DFT results

crystal & symmetry & theory & remark & result \\
\hline
NaLiRh$_5$CuAu$_4$In$_{20}$(100) surface & Cm & RPBE & - & RPBE E$_{ads}$(CO$_2$, molecular) -0.54 eV \\
TbS2 & P21/c & HSE06 hybrid DFT & 4f levels left out & calculated lowest direct bandgap 1.86 eV; calculated electronic band gap E$_g$ with SOC included 1.03 eV \\